First-principles data

Q: What does DFT-r2SCAN give for orthorhombic Sc2NiPtGa4 (Amm2, No. 38)?
A: The interband ε2 (3 eV) is 13 and the interband ε2 (5 eV) is 9.5.

Task: estimate the DFT-r2SCAN result for tetragonal La3MgAg4 (P4/mmm, No. 123).
Answer: states at the Fermi level 0.91 per eV per atom